First-principles data

With r²SCAN+rVV10, we obtain for butanethiol adsorbed on (0001)-oriented β-Si3N4 surface functionalized with chlorine at 6.0 atoms/nm² and NH at 6.0 groups/nm² (1.50 nm² of surface per supercell) a shift in the slab cell's dipole moment caused by adsorption (positive end towards vacuum counted as positive) of -0.09 e Å, a shift in the adsorption energy due to zero-point vibrations of 0.02 eV and a ΔS_ads^harm at 250 °C, 1 bar of -159 J/(mol K).
Calculations on dimethylbis(methylcyclopentadienyl)hafnium adsorbed on amorphous Al2O3 surface bearing 7.2 OH groups per nm² (2.22 nm² of surface per supercell) with r²SCAN+rVV10 (remark: includes a surface proton's move; one patch of a glass that a learned potential made; the slab has a lower form) yield a shift in the slab cell's dipole moment caused by adsorption (positive end towards vacuum counted as positive) of -0.28 e Å, a shift in the adsorption energy due to zero-point vibrations of 0.04 eV and a ΔS_ads^harm at 250 °C, 1 bar of -193 J/(mol K).
With r²SCAN+rVV10, we obtain for tetraisopropoxohafnium adsorbed on wurtzite CoO(0001) with 5.7 bridging OH per nm² (a model of cobalt's native oxide) (1.40 nm² cell) (remark: includes a rearrangement of the surface) a shift in the slab cell's dipole moment caused by adsorption (positive end towards vacuum counted as positive) of -0.06 e Å, a shift in the adsorption energy due to zero-point vibrations of 0.04 eV and a ΔS_ads^harm at 250 °C, 1 bar of -277 J/(mol K).
With r²SCAN+rVV10, we obtain for MoF6 adsorbed on bare Cu(111) (0.88 nm² cell) a shift in the slab cell's dipole moment caused by adsorption (positive end towards vacuum counted as positive) of -0.48 e Å, a work function change upon adsorption of 1.00 eV, a shift in the adsorption energy due to zero-point vibrations of -0.03 eV and a ΔS_ads^harm at 250 °C, 1 bar of -143 J/(mol K).
With r²SCAN+rVV10, we obtain for MoO2Cl2 adsorbed on 2×1-reconstructed Si(100) with both atoms of each dimer terminated by one H apiece (1.18 nm² of surface per supercell) (remark: a lower, reacted state exists) a shift in the slab cell's dipole moment caused by adsorption (positive end towards vacuum counted as positive) of -0.04 e Å and a shift in the adsorption energy due to zero-point vibrations of 0.01 eV.
With r²SCAN+rVV10, we obtain for dichlorodimethylsilane adsorbed on amorphous SiO2 surface bearing 4.1 OH groups per nm² (1.45 nm² of surface per supercell) (remark: one patch of a glass that a learned potential made; the slab has a lower form) a shift in the slab cell's dipole moment caused by adsorption (positive end towards vacuum counted as positive) of 0.04 e Å, a shift in the adsorption energy due to zero-point vibrations of 0.01 eV and a ΔS_ads^harm at 250 °C, 1 bar of -157 J/(mol K).
Calculations on MoO2Cl2 adsorbed on clean Mo(110) surface (1.12 nm² of surface per supercell) with r²SCAN+rVV10 (remark: a structure isn't fully relaxed; the adsorbed molecule has a nearly broken bond) yield a shift in the slab cell's dipole moment caused by adsorption (positive end towards vacuum counted as positive) of 0.09 e Å, a work function change upon adsorption of -0.19 eV, a shift in the adsorption energy due to zero-point vibrations of -0.02 eV and a ΔS_ads^harm at 250 °C, 1 bar of -190 J/(mol K).
With r²SCAN+rVV10, we obtain for H2 adsorbed on AlN(0001), with NH2 on three in four of the top Al atoms and NH3 on the rest, carrying the product of N-H* + Mo(NtBu)2(NMe2)2 → N-Mo(NtBu)2(NMe2)* + HNMe2 (1.00 nm² of surface per supercell) (remark: the polar slab has an unscreened field; the precursor's own reaction is doubtful) a shift in the slab cell's dipole moment caused by adsorption (positive end towards vacuum counted as positive) of 0.00 e Å, a shift in the adsorption energy due to zero-point vibrations of 0.03 eV and a ΔS_ads^harm at 250 °C, 1 bar of -53 J/(mol K).
Calculations on B2H6 adsorbed on Si0.5Ge0.5(100)-(2×1), with one Cl on each dimer atom (1.22 nm² cell) with r²SCAN+rVV10 (remark: one random arrangement of the alloy) yield a shift in the slab cell's dipole moment caused by adsorption (positive end towards vacuum counted as positive) of 0.01 e Å, a shift in the adsorption energy due to zero-point vibrations of 0.02 eV and a ΔS_ads^harm at 250 °C, 1 bar of -108 J/(mol K).
Calculations on MoF6 adsorbed on amorphous MoO3 with 4.1 × 10¹⁴ OH/cm² (model of Mo native oxide) (1.46 nm² of surface per supercell) with r²SCAN+rVV10 (remark: one patch of a glass that a learned potential made) yield a shift in the slab cell's dipole moment caused by adsorption (positive end towards vacuum counted as positive) of -0.12 e Å, a shift in the adsorption energy due to zero-point vibrations of 0.06 eV and a ΔS_ads^harm at 250 °C, 1 bar of -179 J/(mol K).
Calculations on dicarbonyl(cyclopentadienyl)(ethyl)ruthenium adsorbed on amorphous HfO2 surface bearing 6.7 OH groups per nm² (1.19 nm² of surface per supercell) with r²SCAN+rVV10 (remark: one patch of a glass that a learned potential made) yield a shift in the slab cell's dipole moment caused by adsorption (positive end towards vacuum counted as positive) of 0.17 e Å, a shift in the adsorption energy due to zero-point vibrations of 0.04 eV and a ΔS_ads^harm at 250 °C, 1 bar of -198 J/(mol K).
Calculations on HfCl4 adsorbed on amorphous Ta2O5 surface bearing 4.7 OH groups per nm² (1.27 nm² of surface per supercell) with r²SCAN+rVV10 (remark: one patch of a glass that a learned potential made; the slab has a lower form) yield a shift in the slab cell's dipole moment caused by adsorption (positive end towards vacuum counted as positive) of -1.03 e Å, a shift in the adsorption energy due to zero-point vibrations of 0.04 eV and a ΔS_ads^harm at 250 °C, 1 bar of -192 J/(mol K).
With r²SCAN+rVV10, we obtain for acetylacetone (enol) adsorbed on clean TiN (100) facet (1.16 nm² of surface per supercell) a shift in the slab cell's dipole moment caused by adsorption (positive end towards vacuum counted as positive) of -0.27 e Å, a work function change upon adsorption of 0.39 eV, a shift in the adsorption energy due to zero-point vibrations of 0.01 eV and a ΔS_ads^harm at 250 °C, 1 bar of -225 J/(mol K).
Calculations on bis(ethylbenzene)molybdenum adsorbed on hydroxylated monoclinic ZrO2(-111), with 4.5 bridging OH per nm² (1.33 nm² cell) with r²SCAN+rVV10 yield a shift in the slab cell's dipole moment caused by adsorption (positive end towards vacuum counted as positive) of 0.31 e Å, a shift in the adsorption energy due to zero-point vibrations of 0.03 eV and a ΔS_ads^harm at 250 °C, 1 bar of -204 J/(mol K).
With r²SCAN+rVV10, we obtain for MoCl5 adsorbed on clean NiAl (110) facet (0.92 nm² of surface per supercell) a shift in the slab cell's dipole moment caused by adsorption (positive end towards vacuum counted as positive) of -0.61 e Å, a work function change upon adsorption of 1.19 eV, a shift in the adsorption energy due to zero-point vibrations of 0.01 eV and a ΔS_ads^harm at 250 °C, 1 bar of -189 J/(mol K).
With r²SCAN+rVV10, we obtain for 1,2,4-triazole adsorbed on clean W(110) surface (1.13 nm² of surface per supercell) a shift in the slab cell's dipole moment caused by adsorption (positive end towards vacuum counted as positive) of 0.44 e Å, a work function change upon adsorption of -0.71 eV, a shift in the adsorption energy due to zero-point vibrations of -0.05 eV and a ΔS_ads^harm at 250 °C, 1 bar of -201 J/(mol K).